MgTiIrGa (space group F-43m, cubic) (-1% uniaxial strain along [111]) was studied in DD-r2SCANH, where its calculated smallest direct gap equals 1.614 eV.
Within HSE06 hybrid DFT, In3BN4 (space group P-43m, cubic) (at 9 GPa) is found to have a calculated smallest direct gap of 1.601 eV.